Q: What does PET-OMat-S (machine-learned potential) give for orthorhombic Ta₂NbSi₆ in C222?
A: The shear modulus (Hill average) is 129.1 GPa, the Young's modulus (Hill average) is 312.0 GPa, the Poisson's ratio (Hill average) is 0.209, the longitudinal speed of sound in a polycrystal is 6.700 km/s, the transverse speed of sound in a polycrystal is 4.065 km/s and the elastic Debye temperature is 545.6 K.

Task: estimate the PET-OMat-S (machine-learned potential) result for tetragonal TaV₃P₂ in I4mm.
Answer: volume 13.5 Å³/atom

Q: What does rVV10 give for SnSb2Te4 in R-3m (+1.2% biaxial strain in the (0001) plane)?
A: The energy relative to the unstrained cell is 1.891 meV/atom and the mean in-plane stress, positive in tension is 0.733 GPa.

Q: What does LDA (VWN) give for rhombohedral ScCuAu₃Sn in R3m (remark: doubtful: it includes the strain energy of another functional's geometry)?
A: The energy of mixing from ScCu4Sn and ScAu4Sn in the F-43m structure is -33.44 meV/atom.

Task: estimate the r2SCAN result for rhombohedral NaBiSn₂O₆ in R3.
Answer: formation energy -1.70 eV/atom

Task: estimate the r2SCAN result for Cd2Hg2STe3 in Pmm2 (remark: doubtful: the gap is so narrow that the bands may be inverted).
Answer: hole mass (harmonic mean over directions) 0.067 m_e

Task: estimate the rVV10 result for monoclinic La₄SeS₃At₄ in Cm.
Answer: calculated band gap 2.05 eV

Q: What does r2SCAN give for hexagonal BaCaOSe in P6₃mc?
A: The static dielectric constant is 9.9.

Task: estimate the PET-OMat-S (machine-learned potential) result for Zr2NiAl in Pmm2.
Answer: lowest optical phonon at the zone centre (negative if imaginary) 74.94 cm⁻¹

Q: What does PET-MAD-S 1.6 (machine-learned potential) give for rhombohedral ZrV₂C₂ in R3̄m?
A: The volume is 11.8 Å³/atom.

Q: What does PBEsol give for rhombohedral PbGe₄S₂Se₃ in R3m?
A: The density is 6.026 g/cm³, the mean distance to the nearest neighbour is 2.689 Å, the lattice constant a is 3.925 Å, the lattice constant c is 49.49 Å and the mean distance from the Pb site to its 3 nearest neighbours is 2.801 Å.

Task: estimate the LDA result for tetragonal CdSiN₂ in I4̄2d ((001) biaxial strain, ε = -1.2%) (remark: without LO-TO splitting).
Answer: highest zone-center phonon frequency 917 cm-1